When Cs3La2BiSe6 (space group C2/m, No. 12) is calculated with r2SCAN+rVV10, the formation energy from the elements is -1.70 eV/atom.
When YbTa2B6 (space group P6/mmm, No. 191) is calculated with r²SCAN, the electronic DOS at the Fermi energy is 0.28 per eV per atom.
We ran r²SCAN on KGd(SO4)2 (space group P-1, No. 2) and found that its energy above the hull (EAH) is 0.0 meV per atom, its atomization energy per atom is 5.04 eV/atom and its density ρ is 3.98 g/cm^3.
We ran r²SCAN on LaAgZn2 (space group F-43m, No. 216) and found that its average QTAIM atomic volume of La is 21.6 Å3, its average QTAIM atomic volume of Ag is 23.0 Å3 and its average QTAIM atomic volume of Zn is 19.8 Å3.
When Sc5Mg4Rh (space group P4/mmm, No. 123) is calculated with r²SCAN, the colour parameter L* is 77, the CIELAB red-green coordinate a* is 1, the CIELAB b* is 3 and the chroma (C*ab) is 3.
We ran r²SCAN on ScPt2B (space group P6_222, No. 180) and found that its bulk elastic modulus is 190 GPa.
When NaPuVF6 (space group P-31c, No. 163) is calculated with r2SCAN+U, the plutonium site moment is 4.43 Bohr magnetons and the vanadium site moment is 2.26 Bohr magnetons.
When C4H11Br2N (space group Pnma, No. 62) is calculated with r2SCAN+rVV10, the electron effective mass m* is 2.50 mₑ.